Computed values

Task: estimate the LDA result for Co₄AlGe in P-6m2.
Answer: net moment 0.00 μB per atom

Task: estimate the PBEsol result for ZnFe₂Se₄ in Fd-3m (AFM, alternating (001) planes).
Answer: net moment 0.03 μB per atom

Task: estimate the PBEsol result for PbMnSe2 in I41/amd (on the lattice of CaMnSe2).
Answer: net moment 0.00 μB per atom

Task: estimate the RPBE result for SrRuO3 in I4/mcm.
Answer: net moment 0.37 μB per atom
As measured, SrRuO3 (orthorhombic) has a saturation moment per atom of 0.28 μB (low temperature).